Computed values

Ba4SrTe5 in I4/mmm, no. 139 by vdW-DF2 -> E_f -1.9 eV per atom
Y2SnMoO8 in I-4 by hybrid DFT (HSE06) -> E_f -2.7 eV per atom